Calculated properties

rhombohedral Mg1 O6 Pb1 Sn2 (R3, no. 146), N incorporated on the O sublattice (3-fold site), 1 in 18; r²SCAN+rVV10; total spin moment per cell: 1 μ_B; largest on-site spin moment: 0.302 μ_B
orthorhombic Ca1 Mn2 O4 (Fddd, no. 70), Ni incorporated on the Mn sublattice, 1 in 8; DFT-PBE; total spin moment per cell: 1 μ_B; largest on-site spin moment: 3.504 μ_B
trigonal Mo2 S2 Se1 Te1 (P3m1, no. 156), neutral Se vacancy (site 2 of 2), 36-atom cell; DFT (LDA); total spin moment per cell: 0.000 μ_B; largest on-site spin moment: 0.000 μ_B
CdI2-type MgI2 (P-3m1), neutral Mg-on-I antisite, 27-atom cell; DFT-r2SCAN (remark: doubtful); total spin moment per cell: 0.999 μ_B
tetragonal ordered Hf0.25Zr0.75O2 (P-4m2, no. 115), La incorporated on the Zr sublattice (site 1 of 2), 16.7% La; revTPSS (remark: doubtful); total spin moment per cell: 0.120 μ_B; largest on-site spin moment: 0.009 μ_B
hexagonal B1 N1 (P-6m2, no. 187), C incorporated on the N sublattice (site 2 of 2), 1 in 18; DFT (LDA); total spin moment per cell: 1 μ_B; largest on-site spin moment: 0.508 μ_B
α-Si3N4 (P31c), S substituting for N (site 2 of 4), 1 in 16; PW91; total spin moment per cell: 0.937 μ_B; largest on-site spin moment: 0.041 μ_B
triclinic Al1 As3 Ga2 (P1, no. 1), neutral Ga vacancy (site 4 of 4), 24-atom cell; DFT-PBE (remark: doubtful); total spin moment per cell: 0.179 μ_B; largest on-site spin moment: 0.040 μ_B